Simulation summary

Calculations on the H interstitial at the coincidence-lattice interface between C54 TiSi$_2$(001) and Ti-terminated TiN(111) (1.38 nm² per solute atom, 7:19 coincidence of surface unit cells, 4.2° in-plane rotation, strain in TiN of -3.1% and -3.6%, a-axis shortest and c-axis longest) with r2SCAN (remark: this method missed its lab check; an idealized interface, with no sites tried inside the TiN; may not be fully relaxed; the host has moments that may be an artifact; the interface was relaxed in a higher electronic state; the conductor would break within itself first) yield a Rice-Wang change in the work of separation per solute atom (negative if embrittling) (solute on the TiSi2 fracture surface) of 0.31 eV and a change in the work of separation per area (solute on the TiSi2 fracture surface) of 0.04 J/m².
With r2SCAN, we obtain for Mn-segregated Ru(0001)/TaN(0001) coincidence interface, with TaN in the WC prototype and Ta-terminated (interfacial solute density of one atom per 1.01 nm², 16:13 surface cells in coincidence at 13.9°, TaN side strained by 2.2% and 2.2%) (remark: this method missed its lab check; an idealized interface, with no sites tried inside the TaN; the host has moments that may be an artifact; the conductor would break within itself first) a Rice-Wang change in the work of separation per solute atom (negative if embrittling) (solute on the TaN fracture surface) of -0.15 eV and a change in the work of separation per area (solute on the TaN fracture surface) of -0.02 J/m².